DFT results

crystal, case, method, remark, S 2p BE shift referenced to the sulfur-on-carbon defect with charge +2 [eV]
4H-carborundum, "S atom occupying a C lattice site complexed with a Sc atom occupying a Si lattice site, 4H polytype, charge +1, on the C site with 4 Si at 1.89 Å and the Si site with 4 C at 1.88 to 1.89 Å, atom: S with 3 Si at 2.17 Å and 1 Sc at 2.46 Å, part of the defect", PBEsol ΔSCF on r2SCAN geometries, "such values missed their lab check, which had only other elements", -0.80